First-principles data

Compound & Functional & Remark & Segregation energy referenced to the identical defect in bulk WSi$_{2}$ (negative values favor segregation) [eV] \\
\hline
diffusion of the Si vacancy along the (211) twin boundary in C11b WSi2 & DFT-r2SCAN & not checked against measurements & -0.52 \\